{"compound": "clean bixbyite In2O3(111) surface", "system": "surface In atom (bonded to 5 O, and to F of the adsorbate; 0.8 Å below the adsorbate-free surface's top heavy atom; one of 2 alike) beside reacted F2 (split into 2 × F (on In)), coverage 0.56 per nm²", "method": "r2SCAN+rVV10", "remark": "other products may be lower", "smallest bond length d(In–O) [Å]": 2.12, "longest In–O bond [Å]": 2.25, "indium–fluorine bond distance to the adsorbate [Å]": 2.38}